| Compound | System | Theory | Remark | net Sc loading per cycle at T = 300 °C [atoms/nm²] |
|---|---|---|---|---|
| ScSi thermal ALD (ScBr₃ pulse, then SiCl₄ pulse, then H₂ pulse) on the Sc/Si-terminated (010) face of ScSi, axes c < a < b | doses: 10 Pa for 2 s then 100 Pa for 10 s then 100 Pa for 10 s, with 5 s purges | a mean-field microkinetic model on rev-vdW-DF2 (worse than guessing on published processes) | this model missed its lab check; the model has no silicide that is richer in Si; saturation is unsure, as dense layers rebuild the surface; no growth of ScSi; that may be false, as this functional puts deposition too far uphill; growth may be false, as a reactant would probably just condense | 0.00 |